With MACE-MPA-0 (machine-learned potential), we obtain for 3R-CaGe2 [R-3m] a Hill-averaged shear modulus GH of 35.81 GPa, a Hill-averaged Young's modulus of 88.65 GPa, a second-order elastic constant C11 of 97.25 GPa, a second-order elastic constant C12 of 29.59 GPa, a second-order elastic constant C13 of 32.01 GPa and a second-order elastic constant C33 of 130.7 GPa.
Calculations on Nb2Co2GaBi [I-42d] with HSE12s yield a θD from the mean sound velocity of 394.4 K.
Calculations on MnFe2SiGe [P2/m] with r²SCAN yield a volume of 13.3 Å^3/atom.
With rVV10, we obtain for xenon [Im-3m] a volume of 55.6 Å^3/atom.
With MACE-MPA-0 (machine-learned potential), we obtain for Ti3HfC3 [Cmcm] a bulk modulus B0 of 212 GPa.
Calculations on TaIr [Pmma] with HSEsol+SOC yield a near-Fermi-level density of states (DOS, window half-width ≈ 0.4 eV) of 0.634 states/eV per atom.
Calculations on PbSn4Se5 [C2/m] (+2.4% biaxial strain in the (001) plane) with SevenNet-l3i5 (machine-learned potential) yield a ΔE vs. the undeformed cell of 7.587 meV atom⁻¹ and a mean in-plane stress (negative in compression) of 1.788 GPa.
With r²SCAN+SOC, we obtain for CuNi [Pmma] a near-Fermi-level density of states (DOS, window half-width ≈ 0.2 eV) of 1.077 states/eV per atom.
With HSE, we obtain for MgZn5S6 [C222] (-3% uniaxial strain along [001]) a strong optical absorption onset E_onset at 10 μm⁻¹ of 4.827 eV, a reflectance at 589 nm of 15.58 %, a refractive index n (λ = 589 nm) of 2.304, an Im(ñ) at 589 nm of 0.000, a refractive index n (λ = 193 nm) of 3.157 and an Im(ñ) at 193 nm of 0.840.
Calculations on Pt2CoPdNi4Si4 [Amm2] (+0.5% biaxial strain in the (001) plane) with optB86b-vdW yield a near-Fermi-level density of states (DOS, window half-width ≈ 0.4 eV) of 0.372 states/eV per atom.
Calculations on C2N4O4Se3 [C2/c] with r²SCAN+D3(BJ) yield a volume of 16.0 Å^3/atom.
Calculations on LuRu2BP [Cmcm] with MACE-MPA-0 (machine-learned potential) yield a softest optical mode frequency at q = 0 (negative if unstable) of 69.31 cm^-1.